DFT results

Formula & Symmetry & observed & Theory & Result \\
\hline
NbGa3Ra3Si2O14 & P321 & - & r2SCAN & ρ_calc 6.13 g/cc; energy above the convex hull of competing phases -15 meV atom⁻¹; atomisation energy per atom 5.80 eV/atom \\
L12 Ga3Sc & - & - & r2SCAN & ρ_calc 6.24 g/cc; energy above the convex hull of competing phases -45 meV atom⁻¹; DOS at the Fermi level 0.46 per eV per atom \\
tetragonal SiS2 & I-42d & SiS2 (Ibam): density = 2020 kg/m³ (298 K), cohesive energy = 4.21 eV per atom (heats of formation) & r2SCAN+rVV10 & ρ_calc 2.35 g/cc; energy above the convex hull of competing phases 7 meV atom⁻¹; atomisation energy per atom 4.40 eV/atom \\
Pm2AuZn & P4/mmm & - & r2SCAN & ρ_calc 9.41 g/cc; energy above the convex hull of competing phases 22 meV atom⁻¹; DOS at the Fermi level 0.67 per eV per atom \\
Tl2MgCa & Fm-3m & - & r2SCAN & ρ_calc 7.59 g/cc; energy above the convex hull of competing phases -28 meV atom⁻¹; atomisation energy per atom 2.32 eV/atom; DOS at the Fermi level 0.20 per eV per atom \\
Sn3Ba & Pm-3m & - & PBE & ρ_calc 6.61 g/cc; energy above the convex hull of competing phases 82 meV atom⁻¹; atomisation energy per atom 3.24 eV/atom; DOS at the Fermi level 0.25 per eV per atom \\
double perovskite WMgBa2O6 & Fm-3m & - & r2SCAN & ρ_calc 7.20 g/cc; atomisation energy per atom 6.09 eV/atom \\
baddeleyite-type NbON & P21/c & - & r2SCAN & ρ_calc 6.35 g/cc; energy above the convex hull of competing phases -68 meV atom⁻¹; atomisation energy per atom 6.68 eV/atom \\
Na4H4O3 & Cm & - & r2SCAN & ρ_calc 2.06 g/cc; atomisation energy per atom 3.21 eV/atom \\
Cs2CaSnO4 & Pnma & - & r2SCAN & ρ_calc 4.65 g/cc; energy above the convex hull of competing phases 46 meV atom⁻¹; atomisation energy per atom 4.33 eV/atom \\
cubic antiperovskite Na3HTe & - & - & r2SCAN+rVV10 & ρ_calc 3.17 g/cc; energy above the convex hull of competing phases -19 meV atom⁻¹; atomisation energy per atom 2.45 eV/atom \\
AlGaLi & P-6m2 & - & PBEsol & ρ_calc 3.40 g/cc; DOS at the Fermi level 0.34 per eV per atom \\
LiNiSn2 & P-3m1 & - & r2SCAN & ρ_calc 6.27 g/cc; atomisation energy per atom 3.39 eV/atom; DOS at the Fermi level 0.414 per eV per atom \\
PbLi2O3 & C2/c & - & r2SCAN & ρ_calc 6.98 g/cc; energy above the convex hull of competing phases -36 meV atom⁻¹; atomisation energy per atom 4.00 eV/atom \\
Y2S3O12 & Pbcn & Y2S3O12 (phase not stated): density = 2.61 g/cm³ & r2SCAN & ρ_calc 2.80 g/cc; energy above the convex hull of competing phases -107 meV atom⁻¹; atomisation energy per atom 5.33 eV/atom \\
half-Heusler MnCoSb & F-43m & - & r2SCAN+rVV10 & ρ_calc 7.95 g/cc; energy above the convex hull of competing phases 58 meV atom⁻¹; atomisation energy per atom 3.90 eV/atom; DOS at the Fermi level 0.66 per eV per atom \\
ReMo3 & Fm-3m & - & r2SCAN & ρ_calc 12.77 g/cc; energy above the convex hull of competing phases 24 meV atom⁻¹; atomisation energy per atom 6.09 eV/atom; DOS at the Fermi level 0.90 per eV per atom \\
Ti4K2O9 & C2/m & - & r2SCAN+rVV10 & ρ_calc 3.50 g/cc; energy above the convex hull of competing phases 1 meV atom⁻¹; atomisation energy per atom 6.31 eV/atom \\
Zr2Cu & I4/mcm & - & r2SCAN & ρ_calc 7.17 g/cc; atomisation energy per atom 5.20 eV/atom; DOS at the Fermi level 1.299 per eV per atom \\
MgSiAsP & I212121 & - & r2SCAN & ρ_calc 2.98 g/cc; energy above the convex hull of competing phases 5 meV atom⁻¹ \\
KBH4 & R3m & KBH4 (Fm-3m): density = 1.177 g/cm³ & r2SCAN & ρ_calc 1.08 g/cc; energy above the convex hull of competing phases 17 meV atom⁻¹; atomisation energy per atom 3.17 eV/atom \\
AlIr2Mg & Fm-3m & - & r2SCAN & ρ_calc 13.02 g/cc; energy above the convex hull of competing phases 6 meV atom⁻¹; atomisation energy per atom 5.65 eV/atom; DOS at the Fermi level 0.23 per eV per atom \\
BiPt2Li3 & P-4m2 & - & PBE & ρ_calc 8.46 g/cc; energy above the convex hull of competing phases 253 meV atom⁻¹; atomisation energy per atom 3.37 eV/atom; DOS at the Fermi level 0.42 per eV per atom \\
K2GeH6 & Fm-3m & - & r2SCAN+rVV10 & ρ_calc 2.21 g/cc; atomisation energy per atom 2.31 eV/atom \\